Compound  Symmetry  System  Method  Result
CaPtP  P-6m2  (11-20) surface, 4.0 Å film  HSE  DOS within ~0.2 eV of EF 0.491 states/eV per atom
LuScInF7  Immm  -  N12  calculated band gap 3.92 eV